Calculated properties

C4H10Se (P1, No. 1) by LDA => electron band mass 0.96 m_e
BaCaSbH (P63mc) by PBEsol => electron band mass 1.23 m_e
C4F2O2Tl (P-1, No. 2), +1.5% uniaxial strain parallel to [010] by PBEsol => electron band mass 1.51 m_e
CKNO (R3m, No. 160) by vdW-DF-cx => electron band mass 0.62 m_e